Computed values

compound & space group & method & result \\
\hline
Nb₂ReS₃Se₃ & P3m1 & DFT-LDA & theoretical band gap 0.00 eV \\
Al8P5As3 & Amm2 & r2SCAN meta-GGA & volume 21.4 Å³/atom \\